Calculated properties

## orthorhombic yttrium germanide (YGe3) (Cmcm, no. 63)
DFT (LDA) results
density: 6.54 g/cm^3
ΔE vs. competing phases: -2 meV atom⁻¹
N(E_F): 0.30 per eV per atom